One impact of a neutral 25 eV Ar atom on (100)-oriented Si slab with a 2×1 reconstruction and every dimer atom singly terminated by Br (incident along the normal, aimed at a point 0.1 Å from the highest Si atom, on a line that passes 0.77 Å from Br 2.1 Å above the top and 0.10 Å from Si at the top, slab at 0 K) was studied in RPBE on r2SCAN geometries (remark: not checked against measurements; one trajectory, not a mean), where its energy of the relaxed post-impact slab and all outgoing species at rest, relative to the initial slab plus the isolated projectile equals 3.90 eV.